DFT results

1. GeBiGa3Te7 in P3m1, on the lattice of GeBiSb3Te7: DFT-LDA calculated electronic band gap 0.00 eV
2. TiSn2SSe5 in P3m1, +1.5% uniaxial strain along [11-20]: PBE+D3(BJ) strain energy 1.255 meV/atom, σ (uniaxial, tension positive) 1.289 GPa